{"formula": "Mg₂Pb", "sg": "Fm3̄m", "case": "+2% [110] uniaxial strain", "xc": "PBE", "calculated bandgap energy [eV]": 0.00}